compound & space group & case & expt. & method & remark & work function [eV] \\
\hline
Na2Fe2OSe2 & I4/mmm & (100) surface, 6.0 Å film & - & HSE12s & doubtful & 3.61 \\
Zr3Ti2Zn & - & (110) film, about 9 Å thick, with Hf for the outermost Ti & - & hybrid DFT (HSE06) & doubtful & 3.98 \\
(11-20) PtAgCu5Al surface & R3m, rhombohedral & 6.2 Å film & - & vdW-DF-C09 & - & 4.73 \\
(100) Ta2NbW5 surface & I4/mmm, tetragonal & 9.0 Å film & - & HSE12s & - & 4.83 \\
(0001) La3Co3Bi surface & P63/m, hexagonal & 6.3 Å film & - & DFT (r2SCAN) & - & 2.89 \\
H2CoO2 & P-3m1, trigonal & sheet, 2 layers & - & r²SCAN+rVV10 & - & 1.84 \\
(11-20) Mo2Ru4CuAl surface & R-3m, rhombohedral & 4.3 Å film & - & hybrid DFT (HSE06) & - & 4.85 \\
Ta2NbAsP2 & - & (010) film, about 15 Å thick ({10-10} on the underlying hexagonal axes) & - & DFT-PBEsol & - & 4.20 \\
K2NaZnF6 & - & (110) film, about 9 Å thick, with Cl for the outermost F & - & HSE03 & doubtful & 6.08 \\
(101) ScTi4Rh5 surface & P4/mmm, tetragonal & 11.7 Å film & - & hybrid DFT (HSE06) & - & 3.59 \\
Fe & R-3m & (0001) surface, 3.9 Å film & Fe (β, bcc, Im-3m): work function = 4.48 eV (below about 910 C transition, thermionic) & DFT (LDA) & - & 5.37 \\
(10-10) Pt3GeBi5 surface & P31m, trigonal & 17.1 Å film & - & hybrid DFT (HSE06) & - & 4.18 \\